DFT results

Formula & Space group & Functional & Theoretical band gap [eV] \\
\hline
Ge2Te2S & Cmc21 & r2SCAN meta-GGA & 0.0 \\